Calculated properties

Task: estimate the DD-PBE0 on HSE06 geometries result for Au on a lattice site next to a C interstitial in Si-I (charge 0, spin 3/2, about Cs symmetry, nucleus: Si with 4 Si at 2.34 to 2.36 Å, 3.2 Å from the atom with the most spin, mean of 2 alike) (remark: a state with opposed spins is lower; the ground state is unsure).
Answer: net spin on the atom (in its Voronoi cell) 0.036 electrons

Q: What does DD-PBE0 on HSE06 geometries give for C on O's site in HfO2 in Pca21 (charge +3, spin 1/2, on the O site with 4 Hf at a mean 2.18 Å, about C1 symmetry, nucleus: Hf with 7 O at 2.03 to 2.28 Å, 4.77 Å from the atom with the most spin) (remark: the electron may be partly the host's own)?
A: The net spin on the atom (in its Voronoi cell) is 0.004 electrons.